Within rev-vdW-DF2, Bi2TeF4 (space group R3m) is found to have a volume of 18.6 Å³ per atom.
Ba2PtGa (space group R3m) was studied in PBEsol, where its density equals 6.13 g/cm³ and its states at Fermi level equals 1.02 per eV per atom.
Within r²SCAN+rVV10, TlIBr2 (space group R-3m) is found to have a volume of 33.7 Å³ per atom.
BeAuAlO3 (space group R3m) was studied in r²SCAN, where its calculated band gap equals 1.25 eV.